* w-aluminium nitride, Sb_{Al} defect: r2SCAN meta-GGA nearest-neighbor Sb-N distance (charge state 0) 2.08 angstrom, Sb displacement from the ideal lattice site, charge state 0 0.04 angstrom, nearest-neighbor Sb-N distance (charge state -1) 2.12 angstrom, Sb displacement from the ideal lattice site, charge state -1 0.26 angstrom, nearest-neighbor Sb-N distance (charge state -2) 2.16 angstrom, Sb displacement from the ideal lattice site, charge state -2 0.43 angstrom